Computed values

Q: What does GFN1-xTB (tight binding) give for Se3Ti2 (#166) (+1% uniaxial strain along [11-20])?
A: The V/N is 20 A^3/atom.